Simulation summary

## the gas-phase reaction La(SiH3)Cl2 → LaCl2 + SiH3
PBE0-D3(BJ) results
remark: not checked against measurements
BDE at 298 K: 228.6 kJ/mol
reaction entropy at 298 K and 1 bar: 135 J/(mol K)

## gas-phase reaction PMe2(NH2) → PMe2 + NH2
PBE0-D3(BJ) results
remark: not checked against measurements
BDE at 298 K: 329.0 kJ/mol
reaction entropy at 298 K and 1 bar: 160 J/(mol K)